Simulation summary

Formula	Case	Method	Remark	Barrier for the same area of wall without the defect [eV]
Hf in place of Ga at the 180° domain wall on (10-10) in wurtzite GaN	the zigzag inversion boundary IDB*, charge +1, one defect per 99 Å² of wall, wall moving held flat	LDA on r2SCAN+rVV10 geometries	not checked against measurements	3.459
Nb in place of Li at the 180° domain wall on (11-20) in R3c LiNbO3	the Y wall, charge +4, defect at (0.25, 0.25, 0.25) of the non-polar parent's rhombohedral cell, one defect per 82 Å² of wall	LDA on r2SCAN+rVV10 geometries	not checked against measurements	0.141
proton bound to O at the 180° domain wall on (100) in tetragonal BaTiO3	a and b constrained to SrTiO3 substrate values, total defect charge q = +1, defect at x, y, z = (0, 0.5, 0.5) in the non-polar parent phase cell, one per 65 Å² of wall area, no bowing or kinks during wall motion	r2SCAN on r2SCAN+rVV10 geometries	not checked against measurements	0.312
dopant–vacancy pair (Mg on Ti, vacancy on O) at the 180° domain wall parallel to (100) in tetragonal PbTiO3	SrTiO3-clamped a and b, pair at (0.5, 0.5, 0.5) and (0.5, 0.5, 0) of nonpolar parent cell, total charge 0, DW area 65 Å²/pair, moving DW kept flat	r2SCAN+rVV10	not checked against measurements	0.317